r2SCAN gives an In atom (neighbours O at 2.03, 2.24, 2.28, 2.33 and 2.33 Å; H at 1.86 Å; nearest metal Ga at 3.15 Å; 1.86 Å from the defect) at interstitial H (charge -1; as H on metal; nearest metals In at 1.9 Å, In at 1.9 Å, Ga at 3.2 Å, Ga at 3.3 Å and Ga at 3.3 Å) in In-Ga-Zn oxide (amorphous, 3:1:1 metal atomic ratio) (remark: such values missed their lab check, which had only other elements; a learned potential made the glass; usually not the lowest form at this charge) a C_Q(¹¹⁵In) of -242 MHz and an electric field gradient asymmetry parameter of 0.80. HSE06 on r²SCAN geometries gives an In atom (bonded to 6 O; 3.24 Å from the defect) at interstitial H (charge -1; as a hydroxyl; nearest metals Ga at 2.4 Å, In at 2.5 Å, In at 2.6 Å, Ga at 3.1 Å and In at 3.2 Å) in amorphous indium-gallium oxide (1:1 In:Ga) (remark: such values missed their lab check, which had only other elements; a learned potential made the glass; metals trap two of the electrons, and in HSE06 such forms are almost never as stable as charge +1; includes a lasting rearrangement of the glass) a C_Q(¹¹⁵In) of 313 MHz.